Computed values

FeB2 [P6_3/mmc] was studied in r²SCAN, where its total magnetic moment per atom equals 0.00 μ_B/atom. Within r²SCAN, Zr3Co3GaSi2 [P-62m] is found to have a density ρ of 6.93 g/cc, an E_compound − E_competing phases of 30 meV atom⁻¹, an atomization energy per atom of 5.51 eV/atom and a density of states at the Fermi level of 0.19 per eV per atom.